DFT results

formula  system  theory  remark  IIR per cell (E ⊥ surface) [km/mol]
hydroxylated m-HfO2(-111) with 2.3 terminal and 2.3 bridging OH groups per nm²  band of the O-H stretch of OH bonded to Hf (one mode per cell) at the reacting site before the step OH* + EtSH → SEt* + H2O, 1.3 nm² per periodic cell  rev-vdW-DF2  not checked against measurements  12